First-principles data

Task: estimate the r²SCAN with spin–orbit coupling result for Cr2P (dichromium phosphide) (space group P-62m).
Answer: magnetocrystalline anisotropy constant 0.52 MJ/m³, magnetocrystalline energy 0.064 meV per magnetic atom, magnetocrystalline anisotropy field μ₀H_A 4.5 T, magnetic hardness parameter 2.77 and theoretical limit of the magnetic energy product (BH)_max 17 kJ/m³

Q: What does r²SCAN with spin–orbit coupling give for LaCoAsN (space group P4/nmm)?
A: The magnetocrystalline anisotropy constant is -0.27 MJ/m³ and the magnetocrystalline energy is -0.11 meV per magnetic atom.

Task: estimate the r²SCAN with spin–orbit coupling result for MnPt (space group P4/mmm).
Answer: magnetocrystalline anisotropy constant 0.71 MJ/m³ and magnetocrystalline energy 0.13 meV per magnetic atom

Task: estimate the r²SCAN with spin–orbit coupling result for Co4ZnAl5 (space group P4/mmm).
Answer: magnetocrystalline anisotropy constant -0.016 MJ/m³ and magnetocrystalline energy -0.0031 meV per magnetic atom

Task: estimate the r²SCAN with spin–orbit coupling result for Co6AuP4 (space group P-6m2).
Answer: magnetocrystalline anisotropy constant 0.0093 MJ/m³ and magnetocrystalline energy 0.0024 meV per magnetic atom

Q: What does r²SCAN with spin–orbit coupling give for SrSnIrO6 (space group P-31c)?
A: The magnetocrystalline anisotropy constant is 9.89 MJ/m³ and the magnetocrystalline energy is 8.1 meV per magnetic atom.

Q: What does r²SCAN with spin–orbit coupling give for CoNi2 (space group C2/m)?
A: The magnetocrystalline anisotropy constant is 0.17 MJ/m³, the magnetocrystalline energy is 0.011 meV per magnetic atom, the magnetocrystalline anisotropy field μ₀H_A is 0.34 T, the magnetic hardness parameter is 0.37 and the theoretical limit of the magnetic energy product (BH)_max is 238 kJ/m³.

Q: What does r²SCAN with spin–orbit coupling give for TiPd5Al4 (space group P4/mmm)?
A: The magnetocrystalline anisotropy constant is -0.047 MJ/m³ and the magnetocrystalline energy is -0.043 meV per magnetic atom.

Task: estimate the r²SCAN with spin–orbit coupling result for VFe3Ni12 (space group P4/mmm).
Answer: magnetocrystalline anisotropy constant -0.55 MJ/m³ and magnetocrystalline energy -0.059 meV per magnetic atom

Q: What does r²SCAN with spin–orbit coupling give for Mg2Co3MnS8 (space group R-3m)?
A: The magnetocrystalline anisotropy constant is -0.0046 MJ/m³ and the magnetocrystalline energy is -0.0069 meV per magnetic atom.

Q: What does r²SCAN with spin–orbit coupling give for Sc2MnPd9 (space group P4/mmm)?
A: The magnetocrystalline anisotropy constant is 0.010 MJ/m³ and the magnetocrystalline energy is 0.012 meV per magnetic atom.

Task: estimate the r²SCAN with spin–orbit coupling result for Co2Ni3Pd (space group R-3m).
Answer: magnetocrystalline anisotropy constant 1.06 MJ/m³, magnetocrystalline energy 0.091 meV per magnetic atom, magnetocrystalline anisotropy field μ₀H_A 2.4 T, magnetic hardness parameter 1.04 and theoretical limit of the magnetic energy product (BH)_max 244 kJ/m³

Q: What does r²SCAN with spin–orbit coupling give for Ni2RhCu (space group I4/mmm)?
A: The magnetocrystalline anisotropy constant is -0.30 MJ/m³ and the magnetocrystalline energy is -0.029 meV per magnetic atom.

Task: estimate the r²SCAN with spin–orbit coupling result for RhPd2Pt (space group P4/mmm).
Answer: magnetocrystalline anisotropy constant 4.90 MJ/m³, magnetocrystalline energy 1.8 meV per magnetic atom, magnetocrystalline anisotropy field μ₀H_A 27 T, magnetic hardness parameter 5.46 and theoretical limit of the magnetic energy product (BH)_max 41 kJ/m³

Q: What does r²SCAN with spin–orbit coupling give for MnRh6Pd (space group P4/mmm)?
A: The magnetocrystalline anisotropy constant is 0.53 MJ/m³ and the magnetocrystalline energy is 0.37 meV per magnetic atom.

Q: What does r²SCAN with spin–orbit coupling give for Nb3FeN (space group Cmcm)?
A: The magnetocrystalline anisotropy constant is 0.15 MJ/m³ and the magnetocrystalline energy is 0.067 meV per magnetic atom.